Calculations on an O monovacancy in monoclinic hafnium dioxide [P21/c] (lowest-energy configuration for each charge state) with DD-r2SCAN (remark: its two charges lie on unlike sites or axes; not checked against measurements) yield a donor level (0/+1) above Ev of 4.57 eV, a rate of change with pressure of ET − EV for the (+1/0) level of 3 meV/GPa and a rate of change with pressure of EC − ET for the (+1/0) level of 4 meV/GPa.

Calculations on the F interstitial adjacent to B substituting for C in 4H-carborundum (lowest-energy configuration for each charge state) with DFT-r2SCAN (remark: one charge would lose its carrier to a band; not checked against measurements) yield a double donor level (+1/+2) above Ev of -0.07 eV, a rate of change with pressure of ET − EV for the (+2/+1) level of 1 meV/GPa and a rate of change with pressure of EC − ET for the (+2/+1) level of 1 meV/GPa.